DFT results

Pt5Cu2Ga in Pbam, orthorhombic, silver replacing copper (Ag_{Cu}), 1 out of 8 by DFT-PBEsol → density of states N(E) averaged over approximately EF ± 0.4 eV 0.632 states/eV per atom